MS-PBEl gives barium strontium silicide (BaSrSi) [No. 216] an average electron effective mass of 1.11 m_e.

r²SCAN+D4 predicts that Ba2Zn2OSe2F2 [I4/mmm] has an average volume per atom of 19.1 Å^3/atom.

GFN1-xTB (tight binding) predicts that ordered AlP0.75As0.25 [No. 115] has a K_0 of 69 GPa.

DFT-HSE06 predicts that lanthanum gold oxide (LaAuO2) [No. 166] (+1% equibiaxial strain in (0001)) has an a of 3.909 angstrom, a length of lattice vector c of 17.75 angstrom, a theoretical density of 7.799 g/cc, a mean NN distance of 2.113 angstrom, a min. Au–1NN distance of 1.999 angstrom and a maximum distance from Au to its first-shell neighbors of 1.999 angstrom.

DFT-r2SCAN gives Pb4CGe3 [No. 115] (+1.5% equibiaxial strain in (001)) (remark: without LO-TO splitting) a highest phonon wavenumber at q = 0 (without LO–TO splitting) of 369 cm^-1.

DFT-PBEsol gives the Pt-Pd-Ga compound Pt2PdGa [No. 123] a directionally averaged resistivity–mean free path product of 8.372 10⁻¹⁶ Ω m², a basal-plane resistivity scaling figure of merit (ρ_0λ) of 7.495 10⁻¹⁶ Ω m², a bulk resistivity × MFP, c direction of 10.93 10⁻¹⁶ Ω m², a Poisson's ratio (Hill) of 0.373, an isotropic aggregate V_P of 4.358 km/s and a polycrystalline transverse sound velocity of 1.958 km/s.

MACE-MPA-0 (machine-learned potential) predicts that the Pt-Au compound Pt3Au2 [No. 166] (remark: without LO-TO splitting) has a highest phonon wavenumber at q = 0 (without LO–TO splitting) of 151 cm^-1.

TASK gives ε-FeSi [P213] a theoretical band gap of 0.29 eV. As measured, FeSi (P213) has a band gap of 0.04 eV (approximate value, correlation-induced gap).

DFT-HSE06 gives rubidium thallium rhodium fluoride (Rb2TlRhF6) [No. 225] a theoretical band gap of 4.40 eV.

DFT (LDA) gives BaCa2Zn [P4/mmm] an E_f of -0.04 eV atom⁻¹.

PET-MAD-S 1.6 (machine-learned potential) gives Ti3Sn [Pm-3m] (remark: without LO-TO splitting) a highest phonon wavenumber at q = 0 (without LO–TO splitting) of 254 cm^-1.

DFT-r2SCAN predicts that ZnO2 [Pa-3] (+1% biaxial strain in the (110) plane, other dimensions held) has a lowest optical phonon frequency at Γ (imaginary shown as negative) of 130.2 cm^-1, an ε_∞ (isotropic average) of 3.799 and a zero-frequency electronic refractive index (directional average) of 1.949.

SCAN predicts that lead aluminum tantalum oxide (Pb2AlTaO6) [No. 123] has a theoretical direct band gap of 1.961 eV.

DFT-PBEsol gives NaAgAsCl6 [No. 5] an average volume per atom of 25.2 Å^3/atom.

rVV10 predicts that PdNb2S4Se2 [No. 12] has a K_0 of 43 GPa.

LDA (VWN) gives A15 Mo3Al a N(E) within ~0.2 eV of E_F of 0.448 states/eV per atom.